Simulation summary

Crystal; Space group; System; Functional; Remark; Result
wattersite (Hg5CrO6); -; Al substitutional on Hg (AlHg) (site 1 of 3), 1/10 substitution; DFT-HSE06; doubtful: it includes the strain energy of another functional's geometry; ΔE_sub -5.38 eV
cubic AgPt4La; F-43m, no. 216; Au substitutional on Ag (AuAg), 1/4 substitution; DFT-PBEsol; -; electronic density of states near the Fermi level (within about 0.4 eV) 0.562 states/eV per atom
Mo7CrN8; P3m1; W substituting for Mo (site 3 of 3), 1 in 14; r2SCAN+rVV10; -; electronic density of states near the Fermi level (within about 0.4 eV) 0.390 states/eV per atom
CoNi2; Immm; -; MEAM (force field); without LO-TO splitting; highest optical phonon frequency at Γ 319 cm⁻¹
tetragonal Zn4TeSe3; I4mm, no. 107; -; DFT-HSE06; doubtful: it includes the strain energy of another functional's geometry; ΔE_mix vs. P4/nmm ZnTe and P4/nmm ZnSe 3.115 meV atom⁻¹
orthorhombic BaBF5; Pmn21, no. 31; Ge substitutional on B (GeB), 1/4 substitution; GW (G0W0 from r2SCAN); doubtful; calculated largest spacing between adjacent energy levels near the Fermi level 4.970 eV
cubic GaPdCoTi; F-43m, no. 216; Hg substitutional on Ga (HgGa), 1/8 substitution; PBEsol+DMFT; -; "largest persistent d-electron local moment in the paramagnet 0.652 μB; maximum instantaneous local moment of a d shell 1.592 μB"
(100)-oriented tetragonal NbK2RbO4 surface; I-42m, no. 121; 5.9 Å slab; DFT-PBEsol; -; ionization potential 4.46 eV
cubic Zn3BeS4; P-43m, no. 215; Ga substitutional on Zn (GaZn), 1/12 substitution; PET-OMat-S (machine-learned potential); -; ΔE_sub 1.11 eV
monoclinic Sc3TeSe; P21/m, no. 11; -; SevenNet-0 (machine-learned potential); -; bulk modulus B0 71 GPa
yttrium(III) bromide; -; neutral Y vacancy (VY) in a sheet, 32-atom supercell; HSEsol; -; ionization potential 7.96 eV
triclinic C3NH5Br; P-1, no. 2; freestanding sheet, N = 2 layers; DFT (LDA); -; ionization potential 6.97 eV
monoclinic In2Sc3YN6; Pm, no. 6; Sn substitutional on In (SnIn) (site 2 of 2), 1/4 substitution; DFT (LDA); doubtful: it includes the strain energy of another functional's geometry; ΔE_sub 0.73 eV
Cu2Au8Mn; -; (110) thin film, around 8 Å in thickness, indices relative to the ordered structure's axes, outermost Au exchanged for Ag; DFT-r2SCAN; -; net magnetic moment μ 0.41 μ_B/atom
trigonal In3AgAuPtY3; P3, no. 143; neutral Y self-interstitial (Y_{i}), 27-atom supercell; DFT-r2SCAN; -; electronic density of states near the Fermi level (within about 0.4 eV) 0.420 states/eV per atom
orthorhombic AuK3Br2; Immm, no. 71; -; DFT-r2SCAN; -; "GH 7.76 GPa; Young's modulus (Voigt–Reuss–Hill average) 19.83 GPa; VRH Poisson's ratio 0.278; longitudinal sound velocity vl (polycrystalline) 2.649 km s⁻¹; vt (polycrystal) 1.469 km s⁻¹; Debye temperature from elastic wave velocities 146.9 K"
(111)-oriented CaF2-type uranium dinitride surface; -; 12.1 Å slab; DFT-r2SCAN; -; specific surface energy 1.20 J/m^2
Ge2Bi2Se5; -; freestanding sheet; DFT-PBEsol; -; "calculated largest spacing between adjacent energy levels near the Fermi level 0.554 eV; calculated energy gap between occupied and unoccupied states 0.554 eV"
cubic Zn2PtCo; Fm-3m, no. 225; -; PET-OMat-S (machine-learned potential); -; lowest optical phonon frequency at Γ (imaginary shown as negative) 147.1 cm⁻¹
tetragonal Rh2TaHf3; P4/mmm, no. 123; -; PET-MAD-S 1.6 (machine-learned potential); -; "elastic constant C44 63.30 GPa; VRH Poisson's ratio 0.370"
ZrSnS4; P21; -; DFT-PBEsol; -; calculated electronic band gap 0.76 eV
rhombohedral Pd4Lu3; R-3, no. 148; neutral Pd vacancy (VPd) (site 2 of 3), 28-site supercell, μ_Lu at the Lu-rich limit; DFT-HSE06; doubtful: it includes the strain energy of another functional's geometry; ΔEf 0.13 eV
tetragonal Al2Co4NbTi; P-4m2, no. 115; Zr substitutional on Nb (ZrNb), 1/4 substitution; DFT-HSE06; -; ΔE_sub -0.43 eV
(11-20)-oriented trigonal TiLi2N2 surface; P-3m1, no. 164; 6.1 Å slab; DFT-r2SCAN; -; EA 1.87 eV
rhombohedral ZnPS3; R-3, no. 148; freestanding sheet, N = 2 layers; rVV10; -; EA 4.40 eV
(001)-oriented tetragonal chromium dibromide surface; P42/mnm, no. 136; 3.7 Å slab; DFT-HSE06; -; calculated electronic band gap 2.57 eV
monoclinic In3Y3SeS5; Cm, no. 8; -; DFT-r2SCAN; doubtful: this method may have relaxed the cell to another structure than the given one; bulk modulus B0 21 GPa
monoclinic In8Ag4Eu; C2/m, no. 12; Li substitutional on Ag (LiAg), 1/8 substitution; DFT-r2SCAN; -; "electronic density of states near the Fermi level (within about 0.4 eV) 0.447 states/eV per atom; spin polarisation near the Fermi level 28.04 %; net spin magnetisation per cell 14.13 μB; highest spin moment of any atom 6.978 μB"
monoclinic MoTiGe4; C2/m, no. 12; Zr substitutional on Ti (ZrTi), 1/6 substitution; DFT-HSE06; -; electronic density of states near the Fermi level (within about 0.4 eV) 0.279 states/eV per atom
Ca4GeS5; I4; (100) surface, 8.9 Å film; DFT-HSE06; -; ionization potential 4.73 eV
(001)-oriented triclinic GaPd8Te2 surface; P-1, no. 2; 12.7 Å slab; DFT-PBEsol; -; calculated electronic band gap 0.00 eV
RuNi2Cu2Al5; Amm2; -; DFT-PBEsol; -; E_f -0.52 eV atom⁻¹